DFT results

MoF5 adsorbed on Mo(110) precovered with 10.7 O per nm², 1.12 nm² cell; RPBE//rev-vdW-DF2 (remark: the same calculation in rev-vdW-DF2 missed its lab check on clean surfaces; the layer rearranges into a higher form than its reference, and a lower one may exist; an adsorbed state may be short-lived; it may split as it lands; the layer has a lower arrangement that the search missed); adsorption energy, with more negative values meaning stronger binding -0.28 eV; adsorption energy penalty vs. the clean surface (positive = weaker binding) 2.34 eV
N2H4* on Rh(111) at an EtCp precoverage of 1.9 nm⁻², in-plane cell area 1.57 nm²; r2SCAN+rVV10//rev-vdW-DF2 (remark: the same calculation in rev-vdW-DF2 missed its lab check on clean surfaces; the slab's lower magnetic state isn't used); adsorption energy, with more negative values meaning stronger binding -1.20 eV
SiH4 adsorbed on Ru(0001) precovered with 3.1 Me-amd per nm², 1.59 nm² cell, Me-amd: N,N'-dimethylacetamidinate; rev-vdW-DF2 (remark: this method missed its lab check on clean surfaces; an adsorbed state may be short-lived; it may split as it lands); adsorption energy, with more negative values meaning stronger binding -1.89 eV
Si2H6 on a-HfO2 with 6.7 F per nm², 0.84 intact molecules per nm²; ωB97M-V//r2SCAN+rVV10 (remark: not checked against measurements; one small patch, and a learned potential made the glass; the surface is metastable, as it has a lower form); E_ad (negative values indicate attraction to the surface) -0.70 eV
H2 adsorbed on Si-terminated CoSi2(111) precovered with 9.9 Cl per nm², 1.12 nm² cell; r2SCAN+rVV10//rev-vdW-DF2 (remark: the same calculation in rev-vdW-DF2 missed its lab check on clean surfaces; the surface itself rearranges; the layer rearranges into a lower form than its reference; may include a further rebuilding of the surface); adsorption energy, with more negative values meaning stronger binding -0.04 eV; adsorption energy penalty vs. the clean surface (positive = weaker binding) 0.00 eV
HCOOH adsorbed on Ir(211) precovered with 1.6 acac per nm², 1.82 nm² cell, acac: acetylacetonate; r2SCAN+rVV10//rev-vdW-DF2 (remark: the same calculation in rev-vdW-DF2 missed its lab check on clean surfaces; the layer rearranges into a lower form than its reference; the search may have missed a lower arrangement of the layer); adsorption energy, with more negative values meaning stronger binding -1.22 eV
CH3I adsorbed on Al-terminated D023-ZrAl3(110); rev-vdW-DF2 (remark: this method missed its lab check); adsorption energy, with more negative values meaning stronger binding -0.51 eV; formation energy referenced to gas-phase CH4, HI and H2 0.15 eV